Simulation summary

According to ωB97X-D3(BJ), gaseous ReH4 (name: rhenium tetrahydride) has an E$_{ZPE}$ of 0.725 eV, a lowest harmonic vibrational frequency of 424 1/cm and an ω$_{max}$ (harmonic) of 2186 1/cm.
At the ωB97X-D3(BJ) level, gaseous Ru(CO)2(PMe3)⁻ (doublet, anion of: dicarbonyl(trimethylphosphine)ruthenium) shows an E$_{ZPE}$ of 3.555 eV.
At the ωB97X-D3(BJ) level, gaseous ZnMe(OSiMe3) (name: methyl(trimethylsiloxo)zinc) shows an E$_{ZPE}$ of 4.120 eV.
At the ωB97X-D3(BJ) level, gaseous FeF2⁻ (quartet, anion of: iron difluoride) shows an E$_{ZPE}$ of 0.087 eV.
According to ωB97X-D3(BJ), gaseous Ga(CH2SiMe3)Cl2⁻ (doublet, anion of: dichloro(trimethylsilylmethyl)gallium) has an E$_{ZPE}$ of 3.813 eV.
According to ωB97X-D3(BJ), gaseous GeH2(NMe2)⁻ (singlet, anion of: (dimethylamido)dihydridogermanium) has an E$_{ZPE}$ of 2.571 eV.
According to ωB97X-D3(BJ), gaseous ZnMe(OAc) (name: (acetato)(methyl)zinc) has an E$_{ZPE}$ of 2.371 eV.
According to ωB97X-D3(BJ), gaseous SOF3⁻ (singlet, anion of: trifluorooxosulfur) has an E$_{ZPE}$ of 0.294 eV, a lowest harmonic vibrational frequency of 223 1/cm and an ω$_{max}$ (harmonic) of 1277 1/cm.